We ran DFT-LDA on tetragonal C2Mn2Y (No. 139) (alternating spin-up and spin-down (100) planes) (remark: doubtful: it includes the strain energy of another functional's geometry) and found that its ΔE vs. FM start is -3.70 meV per Mn atom.